## C2H6CdCl2N10 (P21/c)
DFT-r2SCAN results
non-SOC r2SCAN band gap: 4.26 eV

## RbPrTe4 (P4/nbm)
r2SCAN+rVV10 shifted to the HSE06 gap results
ordinary-ray index of refraction at a wavelength of 589 nm: 4.62
nc(589 nm): 2.75

## Ra2YbTaO6 (Fm-3m)
DFT-r2SCAN results
spontaneous magnetization: 0.076 T

## Sr3YIn4 (P4/mmm)
DFT-r2SCAN results
DOS(EF): 0.55 per eV per atom